{"compound": "Ga-As bond breaking by OH⁻(aq) in GaAs modeled as a Ga(OH)2(H2O)-AsH2 cluster", "system": "no further explicit waters, etchant at 1 mol/L, hydrolysis", "method": "DLPNO-CCSD(T)/CBS//B3LYP-D4 plus ωB97M-V/SMD solvation", "remark": "this method missed its lab check; the change with temperature is unreliable; the metal has fewer neighbors than in many solids, so may react far more easily than its film; the metal may hold too few waters; with so few waters the separated reactants lie too high, so the etchant seems too reactive; ωB97M-V's barriers on metals are below measured ones", "log10 of the Eyring rate per bond in s⁻¹ (80 °C, 1 mol/L of etchant)": -0.9}
{"compound": "Si–O bond cleavage in Si(OSiH3)2F-OSiH3 (SiO2 cluster model) by OH⁻ and N(CH3)4⁺ in aqueous solution", "system": "reactants plus 3 explicit H2O, preformed etchant complex conc. 1 M, associative mechanism", "method": "LC-ωPBE-D3(BJ)/SMD//B3LYP-D4", "remark": "this method missed its lab check; the change with temperature is unreliable", "log10 of the Eyring rate per bond in s⁻¹ (80 °C, 1 mol/L of preassociated etchant)": 5.0}
{"compound": "aqueous cleavage of the Si-N bond of Si(NH2)2F-NHSiH3 (a cluster model of silicon nitride) by HO2⁻ (keeping its O-O bond)", "system": "3 additional explicit H₂O, etchant at 1 mol L⁻¹, associative reaction path", "method": "PBE0-D3(BJ)/SMD//B3LYP-D4", "remark": "this method missed its lab check; the change with temperature is unreliable; probably overstates the barrier, as another protonated group would leave first; ωB97M-V's Si-N barriers are far below those from measured etch rates", "log10 of the Eyring rate per bond in s⁻¹ (80 °C, 1 mol/L of etchant)": 5.8}
{"compound": "the aqueous cleavage of the Si-H bond of Si(SiH3)F2-H (a cluster model of silicon) by OH⁻", "system": "3 further explicit waters, etchant at 1 mol/L, associative path", "method": "PBE0-D3(BJ)/SMD//B3LYP-D4", "remark": "this method missed its lab check; the change with temperature is unreliable", "log10 of the Eyring rate per bond in s⁻¹ (80 °C, 1 mol/L of etchant)": 3.5}
{"compound": "Si-Ge bond breaking by HF2⁻(aq) in SiGe modeled as a SiF3-GeH3 cluster", "system": "3 additional explicit H₂O, etchant at 1 mol L⁻¹, associative reaction path", "method": "LC-ωPBE-D3(BJ)/SMD//B3LYP-D4", "remark": "this method missed its lab check; the change with temperature is unreliable; ωB97M-V's barriers for Ge and SiGe are far above those from measured etch rates", "log10 of the Eyring rate per bond in s⁻¹ (80 °C, 1 mol/L of etchant)": 3.4}
{"compound": "SiH2F-GeH3 + H2O2 reaction in water (Si–Ge bond oxidation, cluster model of SiGe)", "system": "explicit solvation by 3 extra waters, 1 molar etchant, oxidation in more than one elementary step", "method": "r²SCAN-D4/SMD//B3LYP-D4", "remark": "this method missed its lab check; the change with temperature is unreliable; ωB97M-V's barriers for Ge and SiGe are far above those from measured etch rates", "log10 of the Eyring rate per bond in s⁻¹ (80 °C, 1 mol/L of etchant)": 6.5}
{"compound": "HF2⁻-induced Ge–Ge cleavage of GeH(GeH3)2-GeH3 in water (cluster model for Ge)", "system": "extra explicit H2O: 3, etchant: 1 mol/L, pathway: direct, no adduct", "method": "ωB97M-V/C-PCM//B3LYP-D4", "remark": "this method missed its lab check; the change with temperature is unreliable; ωB97M-V's barriers for Ge and SiGe are far above those from measured etch rates", "log10 of the Eyring rate per bond in s⁻¹ (80 °C, 1 mol/L of etchant)": -12.4}
{"compound": "the aqueous cleavage of the Si-C bond of Si(OSiH3)3-CH3 (a cluster model of a low-k organosilicate) by HF", "system": "3 further explicit waters, etchant at 1 mol/L, direct path with no adduct", "method": "LC-ωPBE-D3(BJ)/SMD//B3LYP-D4", "remark": "this method missed its lab check; the change with temperature is unreliable", "log10 of the Eyring rate per bond in s⁻¹ (80 °C, 1 mol/L of etchant)": -15.2}
{"compound": "B–N bond cleavage in B(OH)2-NHSiH3 (a cluster model of SiBN) by F⁻ in aqueous solution", "system": "3 additional explicit H₂O, etchant at 1 mol L⁻¹, associative reaction path", "method": "ωB97M-V/C-PCM//B3LYP-D4", "remark": "this method missed its lab check; the change with temperature is unreliable", "log10 of the Eyring rate per bond in s⁻¹ (80 °C, 1 mol/L of etchant)": 0.1}
{"compound": "the aqueous cleavage of the Si-H bond of Si(OSiH3)3-H (a cluster model of silicon's native oxide) by two HF", "system": "3 further explicit waters, etchant at 1 mol/L, its parts already together, associative path", "method": "LC-ωPBE-D3(BJ)/SMD//B3LYP-D4", "remark": "this method missed its lab check; the change with temperature is unreliable", "log10 of the Eyring rate per bond in s⁻¹ (80 °C, 1 mol/L of preassociated etchant)": -2.8}
{"compound": "the aqueous cleavage of the Y-O bond of Y(OH)2(H2O)-OSi(OH)3 (a cluster model of a silicate of Y) by OH⁻", "system": "3 further explicit waters, etchant at 1 mol/L, hydrolysis", "method": "LC-ωPBE-D3(BJ)/SMD//B3LYP-D4", "remark": "this method missed its lab check; the change with temperature is unreliable; the metal has fewer neighbors than in many solids, so may react far more easily than its film; the metal may hold too few waters; ωB97M-V's barriers on metals are below measured ones; forms with a further bridge, which can be much lower, were left out", "log10 of the Eyring rate per bond in s⁻¹ (80 °C, 1 mol/L of etchant)": 7.8}
{"compound": "aqueous SiHF2-GeH3 + HF reaction (Si–Ge cleavage, SiGe cluster model)", "system": "3 additional explicit H₂O, etchant at 1 mol L⁻¹, associative reaction path", "method": "LC-ωPBE-D3(BJ)/SMD//B3LYP-D4", "remark": "this method missed its lab check; the change with temperature is unreliable; ωB97M-V's barriers for Ge and SiGe are far above those from measured etch rates", "log10 of the Eyring rate per bond in s⁻¹ (80 °C, 1 mol/L of etchant)": -0.7}